{"compound": "Ir(111) (clean surface)", "system": "surface Ir atom (bonded to 9 Ir, and to Br of the adsorbate; 0.1 Å above the adsorbate-free surface's top heavy atom; one of 3 alike) beside intact adsorbed SiBr4, coverage 0.98 per nm²", "method": "RPBE ΔSCF on r2SCAN+rVV10 geometries", "remark": "its lab check passed, but had no case like this; at best metastable, as a reacted form is lower", "EB(Ir 4f7/2) (EF = 0, calibrated to one experimental line) [eV]": 60.61, "Ir 4f7/2 BE shift from the substrate signal [eV]": -0.20}